Simulation summary

Task: estimate the HSE06 result for AgK₃Rb₂O₂Te (Pmm2).
Answer: computed band gap 2.58 eV

Task: estimate the PBEsol result for Sc₂Se₂Te (Immm) (biaxially strained by +1.5% in the (100) plane, cell otherwise fixed).
Answer: computed band gap 0.44 eV

Q: What does GW (G0W0@HSE06) give for MnK₂F₂Cl₄ (I4/mmm)?
A: The computed band gap is 4.05 eV.

Q: What does r2SCAN+D3(BJ) give for Bi₂Mg₄AsPO₁₂ (Amm2) (P = 6 GPa)?
A: The computed band gap is 4.28 eV.